Within rev-vdW-DF2, attack of O* on Ir(acac)* forming Ir(CH3C(O)CHC(CH2)O)* and OH* on iridium (100) (acac: acetylacetonate) is found to have a C–H distance in the transition state, breaking bond of 1.38 angstrom, a TS H···O distance (bond formation) of 1.20 angstrom, an abs(ν_imag) at the TS, rigid slab of 1121 cm^-1, a q_Bader(ads) at the TS of -1.04 e and an E_ZPE(TS) − E_ZPE(IS) of -0.12 eV.
the reaction Rh(C2H4)2(acac)* → Rh(CH3C(O)CHC(CH2)O)(C2H4)2* + H* on Rh(100) (acac: acetylacetonate) was studied in rev-vdW-DF2, where its C–H distance in the transition state, breaking bond equals 1.49 angstrom, its abs(ν_imag) at the TS, rigid slab equals 630 cm^-1, its q_Bader(ads) at the TS equals -0.42 e and its E_ZPE(TS) − E_ZPE(IS) equals -0.15 eV.